First-principles data

According to MACE-MPA-0 (machine-learned potential), Sn substituting for Cd in YbCd in Pm-3m (1 in 16) has a ΔE_sub of -0.7 eV.